{"compound": "O solute atom at the [001] symmetric tilt Σ5 (210) grain boundary in face-centred cubic Cu", "system": "one solute atom per 0.86 nm²", "method": "RPBE", "remark": "only its sign in r2SCAN was checked against measurements", "effect of solute on work of separation, per solute atom, Rice-Wang (positive = cohesion-enhancing, negative = embrittling), without solute rearrangement to other surface sites [eV]": -0.96}
{"compound": "B at the (11-24)[1-100] symmetric tilt grain boundary in hcp Ru", "system": "one solute atom per 0.65 nm²", "method": "r2SCAN", "remark": "only its sign was checked against measurements; the host has moments that may be an artifact", "effect of solute on work of separation, per solute atom, Rice-Wang (positive = cohesion-enhancing, negative = embrittling), without solute rearrangement to other surface sites [eV]": 0.36, "change in ideal work of separation per area, solute remaining where cleavage leaves it [J/m^2]": 0.09}
{"compound": "Cl substituting for Al at the Σ5 (210)[001] symmetric tilt grain boundary in NiAl with the CsCl structure", "system": "one solute atom per 0.73 nm²", "method": "r2SCAN", "remark": "not checked against measurements; a lower, rearranged form isn't counted; the host has moments that may be an artifact", "Rice-Wang embrittlement energy per solute atom, signed negative for embrittlers and positive for cohesion enhancers, solute at its lowest-energy site on either fracture surface [eV]": -3.26, "W_sep(segregated) − W_sep(clean), solute at the lowest-energy site on either fracture surface [J/m^2]": -0.71, "free-surface segregation energy ΔE_seg^FS in NiAl, relative to the solute on a substitutional bulk site, for the most stable site on either fracture surface (negative = segregation favored) [eV]": -5.35}
{"compound": "H in an interstitial site at the commensurate RhAl(110)/low-quartz SiO₂(0001) interface with O termination on the SiO₂ side", "system": "one solute atom per 1.25 nm², matched at 10:6 surface cells, rotated by 0°, SiO2 strained by 0.9% and -1.1%", "method": "RPBE", "remark": "the same calculation in r2SCAN missed its lab check; an idealized interface, with no sites tried inside the SiO2; the partner has distorted; the conductor would break within itself first; the fracture surfaces are metastable; the bare oxygen-rich face may have a lower form", "Rice-Wang ΔW_sep per solute, solute retained on the cleaved RhAl surface (< 0 embrittling) [eV]": -0.14}
{"compound": "Cl at the bcc-Mo Σ17 (530)[001] symmetric tilt grain boundary", "system": "one solute atom per 0.87 nm²", "method": "PBEsol", "remark": "only its sign in r2SCAN was checked against measurements", "effect of solute on work of separation, per solute atom, Rice-Wang (positive = cohesion-enhancing, negative = embrittling), without solute rearrangement to other surface sites [eV]": -3.84}
{"compound": "interstitial C at the Σ3 (112)[1-10] symmetric tilt grain boundary in fluorite CoSi2", "system": "one solute atom per 1.04 nm²", "method": "PBEsol", "remark": "not checked against measurements; the fracture surfaces are metastable", "effect of solute on work of separation, per solute atom, Rice-Wang (positive = cohesion-enhancing, negative = embrittling), without solute rearrangement to other surface sites [eV]": 0.07}
{"compound": "tantalum at the coincidence-lattice interface of molybdenum (110) with the titanium-terminated (111) face of TiN", "system": "one solute atom per 0.98 nm², matched at 14:13 surface cells, rotated by 0.8°, TiN strained by 0.2% and -2.7%", "method": "r2SCAN", "remark": "this method missed its lab check; an idealized interface, with no sites tried inside the TiN", "Rice-Wang ΔW_sep per solute, solute retained on the cleaved TiN surface (< 0 embrittling) [eV]": 2.50, "W_sep(segregated) − W_sep(clean) per unit area, solute on the TiN fracture surface [J/m^2]": 0.41}
{"compound": "Cl substituting for Si at the (211) twin boundary in C11b WSi2", "system": "one solute atom per 0.85 nm²", "method": "PBEsol", "remark": "not checked against measurements", "effect of solute on work of separation, per solute atom, Rice-Wang (positive = cohesion-enhancing, negative = embrittling), without solute rearrangement to other surface sites [eV]": -2.27}
{"compound": "Ru at the Σ3 (112)[1-10] symmetric tilt grain boundary in fcc Rh", "system": "one solute atom per 0.71 nm²", "method": "PBEsol", "remark": "only its sign in r2SCAN was checked against measurements", "Rice-Wang embrittlement energy per solute atom, signed negative for embrittlers and positive for cohesion enhancers, solute at its lowest-energy site on either fracture surface [eV]": -0.03}
{"compound": "H at the Ir(111)/TaN(0001) coincidence interface with Ta-terminated WC-type TaN", "system": "one solute atom per 1.02 nm², matched at 16:13 surface cells, rotated by 13.9°, TaN strained by 2.7% and 2.7%", "method": "PBEsol", "remark": "the same calculation in r2SCAN missed its lab check; an idealized interface, with no sites tried inside the TaN; the conductor would break within itself first", "Rice-Wang ΔW_sep per solute, solute retained on the cleaved TaN surface (< 0 embrittling) [eV]": -1.24}
{"compound": "interstitial C at the Σ9 (221)[1-10] symmetric tilt grain boundary in CsCl-type RuAl", "system": "one solute atom per 0.80 nm²", "method": "r2SCAN", "remark": "not checked against measurements", "Rice-Wang embrittlement energy per solute atom, signed negative for embrittlers and positive for cohesion enhancers, solute at its lowest-energy site on either fracture surface [eV]": -0.40, "W_sep(segregated) − W_sep(clean), solute at the lowest-energy site on either fracture surface [J/m^2]": -0.08, "E_seg^FS (interstitial in bulk RuAl → lowest-energy site on either fracture surface, negative = bound) [eV]": -1.37}
{"compound": "B in an interstitial site at the Si-terminated CoSi₂(111)–Ru(0001) coincidence boundary", "system": "one solute atom per 0.86 nm², matched at 7:13 surface cells, rotated by 5.2°, Ru strained by 2% and 2%", "method": "RPBE", "remark": "the same calculation in r2SCAN missed its lab check; an idealized interface, with no sites tried inside the Ru; the conductor would break within itself first", "Rice-Wang strengthening energy per solute atom (positive = strengthening, negative = embrittling), solute remaining on the Ru surface [eV]": 0.04}